First-principles data

Within DFT (LDA), BeCdSn2Sb3As in Cm is found to have a density of states within about 0.4 eV of the Fermi energy of 0.138 states/eV per atom.

ordered Ta₀.₅Nb₀.₅N in Fmmm was studied in AM05, where its density of states within about 0.4 eV of the Fermi energy equals 0.675 states/eV per atom.

MoSn₂ in I4/mcm was studied in DFT-HSE06, where its density of states within about 0.4 eV of the Fermi energy equals 0.293 states/eV per atom, its modulus of rigidity (Hill average) equals 95.42 GPa, its polycrystalline Young's modulus (Hill) equals 231.6 GPa, its C11 equals 264.1 GPa, its C12 equals 58.28 GPa and its C13 equals 70.24 GPa.

Within optB88-vdW, Ag₃SbO₄ in P4̄3n (uniaxial strain ε = +2% along [110]) is found to have a density of states within about 0.4 eV of the Fermi energy of 0.407 states/eV per atom.